DFT results

[r2SCAN] InGaAs2 (space group P3m1), neutral As interstitial, 36-atom cell, from the pure elements: E_f = 2.41 eV
[r2SCAN] A15 Ti3Hg (space group Pm-3n, #223), neutral Hg vacancy (VHg), 32-atom cell, Ti-rich (remark: doubtful: it includes the strain energy of another functional's geometry): E_f = 3.28 eV
[PBEsol] nickel sulphide (space group P-3m1, #164), neutral N at an interstitial site (N_i), 36-atom cell, Ni-rich (remark: doubtful: it includes the strain energy of another functional's geometry): E_f = 1.66 eV
[PET-OMat-S (machine-learned potential)] In4AlAs4Sb (space group Cm, #8), neutral As vacancy (VAs) (site 4 of 4), 30-atom cell, from the pure elements: E_f = 2.20 eV
[LDA] Ge2Si3 (space group R3m), neutral Si-on-Ge antisite (site 1 of 4), 40-atom cell, Ge-rich (remark: doubtful: it includes the strain energy of another functional's geometry): E_f = -0.03 eV
[LDA] In4Ga3P6As (space group Cm, #8), neutral P-on-In antisite defect (PIn) (site 3 of 4), 28-atom cell, from the pure elements (remark: doubtful: it includes the strain energy of another functional's geometry): E_f = 2.18 eV
[PBEsol] TaNb3P4 (space group C2), neutral Nb vacancy (site 2 of 2), 32-atom cell, from the pure elements: E_f = 4.93 eV
[PET-OMat-S (machine-learned potential)] NbW3Se8 (space group P-6m2), neutral W vacancy (site 2 of 2), 36-atom cell, from the pure elements (remark: doubtful: it includes the strain energy of another functional's geometry): E_f = 4.05 eV
[PBEsol] LaAgO2 (space group P63/mmc), neutral O vacancy, 32-atom cell, from the pure elements (remark: doubtful: it includes the strain energy of another functional's geometry): E_f = 4.32 eV
[PBE] W4Ge3Si5 (space group Pm, #6), neutral W vacancy (VW) (site 4 of 4), 24-atom cell, from the pure elements (remark: doubtful: it includes the strain energy of another functional's geometry): E_f = 1.96 eV
[MACE-MPA-0 (machine-learned potential)] dicobalt silicide (space group Pnma, #62), neutral Co vacancy (VCo) (site 1 of 2), 24-atom cell, Si-rich: E_f = 0.57 eV
[PET-OMat-S (machine-learned potential)] monoclinic gallium sesquiselenide, neutral Ga self-interstitial (Ga_i), 30-atom cell, Se-rich: E_f = 2.76 eV
[PBEsol] MgZnO2 (space group P4/mmm, #123), neutral Zn vacancy (VZn), 32-atom cell, from the pure elements: E_f = 3.75 eV
[PET-OMat-S (machine-learned potential)] BN (space group Fmm2), neutral N vacancy, 24-atom cell, B-rich (remark: doubtful: it includes the strain energy of another functional's geometry): E_f = 4.56 eV
[LDA] cubic nickel diarsenide, neutral Ni vacancy (VNi), 24-atom cell, As-rich (remark: doubtful: it includes the strain energy of another functional's geometry): E_f = 2.23 eV
[SevenNet-0 (machine-learned potential)] MgCd2ZnO4 (space group Pm, #6), neutral Cd vacancy (VCd) (site 2 of 2), 32-atom cell, from the pure elements: E_f = 3.75 eV
[PBEsol] InAlS3 (space group P6_3/mmc, #194), neutral Li at an interstitial site (Li_i), 30-atom cell, from the pure elements: E_f = -0.40 eV
[MACE-MPA-0 (machine-learned potential)] Zn4SeS3 (space group P-43m, #215), neutral S vacancy (VS), 32-atom cell, from the pure elements: E_f = 3.93 eV
[LDA] InGa5P2As4 (space group Pm, #6), neutral As vacancy (VAs) (site 1 of 4), 24-atom cell, from the pure elements: E_f = 2.64 eV
[SevenNet-0 (machine-learned potential)] HfWN2 (space group P-6m2, #187), neutral N vacancy (VN) (next to 2 Hf and 3 W), 32-atom cell, from the pure elements: E_f = 0.80 eV
[PBE] Co23B6 (space group Fm-3m, #225), neutral C at an interstitial site (C_i), 29-atom cell, Co-rich (remark: doubtful): E_f = 1.19 eV
[PBE] SrCaRu2O6 (space group Amm2), neutral O vacancy (site 4 of 4), 30-atom cell, from the pure elements (remark: doubtful: it includes the strain energy of another functional's geometry): E_f = 3.34 eV
[r2SCAN] WC-type NbN (space group P-6m2), neutral N vacancy, 36-atom cell, Nb-rich (remark: doubtful: it includes the strain energy of another functional's geometry): E_f = 2.10 eV
[PBEsol] YSc2N3 (space group P-3m1, #164), neutral Sc vacancy (VSc), 24-atom cell, from the pure elements: E_f = 9.96 eV